First-principles data

According to r²SCAN, SrAuCuGe2 (1 0 0) [I-4m2] (4.3 Å film) has an electron work function of 3.64 eV.
According to GGA-PBEsol, lanthanum diantimonide (0 1 0) [P2_1/c] (7.3 Å film) has an average nearest-neighbor distance ⟨dNN⟩ of 2.950 Å, a separation of the film's two opposite outermost atomic planes of 5.248 Å and a min. internuclear distance of 2.805 Å.
At the HSE06 level, Cs2InBr5 [P4/mmm] shows a formation energy of -1.55 eV/atom.
At the LDA level, YScGe4 [P2/c] shows a N(E) within ~0.4 eV of EF of 0.399 states/eV per atom.
At the r²SCAN level, Cu2InGaSe2Te2 (1 0 0) [C2] (8.8 Å film) shows an E_vac − E_VBM of 4.78 eV.
According to HSE06, SnBiSe3 (0 1 0) [P2_1/m] (8.1 Å film) has a calculated bandgap of 1.51 eV.
At the HSE06 level, a substitutional Sn impurity at the Al site (SnAl) in Ti6RuAlC4 [P-6m2] (1 in 4) shows a substitution energy of -0.30 eV.
At the GGA-PBEsol level, a substitutional In impurity at the Ga site (InGa) in HfTaGaC [P-3m1] (1 in 8) shows a N(E) within ~0.4 eV of EF of 0.312 states/eV per atom.
At the HSE06 level, CoNi3Cu2 (1 0 0) [Pmn2_1] (3.7 Å film) (remark: doubtful) shows an electron work function of 4.28 eV.
At the GW (G₀W₀@r2SCAN) level, a substitutional Hg impurity at the Zn site (HgZn) (site 5 of 5) in CdZn5Se4Te2 [Cm] (1 in 15) shows a calculated largest spacing between adjacent energy levels near the Fermi level of 1.511 eV and a calculated energy gap between occupied and unoccupied states of 1.511 eV.
At the PBEsol+DMFT level, a two-dimensional crystal of CuClI [C2/m] (1 layer) shows a calculated bandgap of 0.00 eV.
According to HSE06, a neutral Fe-on-Al antisite defect (FeAl) in Y2Fe3Al [R-3m] (24-atom cell) has a N(E) within ~0.4 eV of EF of 0.597 states/eV per atom, a spin polarization around the Fermi energy of -24.11 % and a maximum spin magnetic moment on a single atom of 3.075 μ_B.
According to PET-OMAD-S (machine-learned potential), MgGa2 (0001) [P6_3/mmc] (6.8 Å film) (remark: doubtful: the cells may differ in a second way, such as a distortion that only some of them made, so their differences needn't come from the stated change) has a specific surface energy of 1.28 J/m2.
At the B1WC level, a neutral O vacancy (VO) (next to 5 Li and 1 Np) in Li4NpO5 [I4/m] (30-atom cell) (remark: doubtful: the moment doesn't fit the electron count, so bands are partly filled on this k-mesh) shows a calculated largest spacing between adjacent energy levels near the Fermi level of 1.336 eV, a calculated energy gap between occupied and unoccupied states of 0.000 eV, a M_tot per cell of 4.001 μ_B and a maximum spin magnetic moment on a single atom of 1.497 μ_B.
According to r²SCAN, Ca5Zn4Ga (1 1 0) [P4/mmm] (10.2 Å film) has an average nearest-neighbor distance ⟨dNN⟩ of 3.019 Å, a separation of the film's two opposite outermost atomic planes of 8.105 Å and a min. internuclear distance of 2.984 Å.
According to PBEsol+D3(BJ), the (010) surface of NaCdAs [Pnma] (8.9 Å film) (remark: doubtful: it includes the strain energy of another functional's geometry) has a specific surface energy of 0.82 J/m2.